## pristine AlN(10-10), surface Al atom (bonded to H and 3 N; 0.1 Å below the adsorbate-free surface's top heavy atom) beside intact adsorbed SiH3(NMe2), at a coverage of 1.08/nm²
r²SCAN+rVV10 results
remark: at best metastable, as a reacted form is lower
r(Al-H): 1.66 Å
minimum Al–N bond length: 1.79 Å
Al-N bond length (max): 1.88 Å